Simulation summary

Bi dissolved in W2C (space group P-31m, trigonal) (rich limits from the elemental reference phases or the onset of spontaneous vacancy formation, neglecting secondary compound phases) was studied in r²SCAN (remark: this method missed its lab check; this route is in doubt), where its equilibrium activation energy Q for diffusion via W vacancies in the W-rich limit, measured from its lowest-energy site equals 3.28 eV and its C-rich equilibrium activation enthalpy of diffusion via V_W, with its most stable site as the zero of energy equals 3.24 eV.